When LuGe (Cmcm) is calculated with r2SCAN, from the Fermi surface, the mean plasma frequency is 4.29 eV.
When TlBiF4 (P21/m) is calculated with rev-vdW-DF2, the computed band gap is 4.00 eV.